Computed values

S for Si in plane 4 (site 8, with 4 Si as neighbours) at a contact of amorphous Ti0.50Si0.50 on Si, wide sample 7
functional: HSE06 + SOC
segregation energy ΔE_seg vs. bulk: -0.86 eV
electron SBH shift: -0.528 eV

Sb for Si in plane 4 (site 1, with 4 Si as neighbours) at a contact of amorphous Pt0.50Si0.50 on Si, sample 1
functional: a tunnelling model on HSE06 + SOC
log₁₀ of the contact resistance-area product in Ω·cm²: -9.37

(101̄2) grain boundary in ruthenium with carbon occupying interstice 1 and replacing the host atom at the spacious site
functional: r2SCAN (CP2K, on a learned potential's structure, mesh ang: 28, transmission mesh ang: 130)
area-specific resistance (ASR): 0.801 fΩ m²

oxygen on a monolayer of Pt on Ir on Ru(0001) at +3.5% strain
functional: RPA (VASP)
O adsorption energy at 1/4 ML coverage: -1.05 eV
differential Ead of O (θ from 1/4 to 1/2 ML): -0.32 eV

As_Si at the a-Mo₀.₃₃Si₀.₆₇/Si contact (plane 2, site 4, 4 Si neighbours, sample 2)
functional: HSE06 + SOC
segregation energy ΔE_seg vs. bulk: -1.09 eV
electron SBH shift: -0.076 eV

Ga_Si at the a-Ti₀.₅₀Si₀.₅₀/Si contact (plane 4, site 1, 4 Si neighbours, sample 11)
functional: r2SCAN meta-GGA
V_doped − V_undoped: 0.797 Å³
residual energy (dopant removed): 0.00030 eV
absolute residual volume change after dopant removal: 0.14 Å³

B diffusion step Si(2+)–Si(3+)–O at the interface of SiO₂ with (110)-oriented silicon (model E, entry 42, r(Si–Si) = 2.34 Å, θ(Si–O–Si) = 141°, charge = +1 e)
functional: HSE06 hybrid DFT
reaction energy ΔE for the diffusion step: -0.360 eV

HF attack at the F₂Si site of the fluorine-terminated Si₃O₃ ring
functional: CCSD(T) (PySCF, basis: def2-TZVPD, threshold: 0.0001)
energy of reaction: -0.525 eV

B hopping along Si⁰-Si³⁺-S(for O) at a Si(110)/SiO2 interface, model B (entry 1: Si-Si 2.43 Å, Si-O-Si 123°) at -3.0% strain with charge +1
functional: r2SCAN (VASP, on a learned potential's structure)
reaction energy ΔE for the diffusion step: 1.06 eV

chemisorbed O on 1 ML Pt/Ir(111) after dosing 30 L of O₂ at 200 K
functional: kinetic Monte Carlo on the mean of r2SCAN and BEEF-vdW
Θ(O): 0.00 ML

Ga-doped a-Ti₀.₃₃(Si,Ge)0.67/Si₀.₅Ge₀.₅ interface (sample 2, dopant on Si site 2 in layer 1, coordination 1 Ti + 2 Ge + 2 Si)
functional: HSE06 (VASP, unrelaxed, k points: 2)
segregation energy ΔE_seg vs. bulk: -0.46 eV
electron SBH shift: 0.209 eV

Ge migration along the O–Si⁴⁺–O path in a-SiO₂ (model A, around site 79, Si–O–Si angles 137° and 138°)
functional: r2SCAN (VASP, on a learned potential's structure)
migration energy barrier: 1.25 eV

sample 17 of the junction between amorphous Ti₀.₅₀Si₀.₅₀ and the underlying Si with one P atom in an interstice of the film (site 3, coordination shell of 4 Ti and 4 Si)
functional: r2SCAN (our DFT code, on VASP's structure)
segregation energy ΔE_seg vs. bulk: -0.75 eV
electron SBH shift: 0.01 eV

As jump along Si(0)-Si(II)-O in model E of the Si(110)–SiO₂ interface (entry no. 30, Si-Si distance 2.35 Å, Si-O-Si angle 138°)
functional: r2SCAN (VASP, on a learned potential's structure, mesh: 2)
migration energy barrier: 0.87 eV

S migration along the O–Si⁴⁺–O path in a-SiO₂ (model A, around site 134, Si–O–Si angles 171° and 138°)
functional: HSE06 hybrid DFT
reaction energy ΔE for the diffusion step: -0.440 eV

Cu Σ3(111) with O_Cu at the tight GB site (7× cell)
functional: HSE06 (our DFT code, on a learned potential's structure, coarse mesh)
energy of segregation per defect: 0.13 eV
EGB: 0.0600 J m-2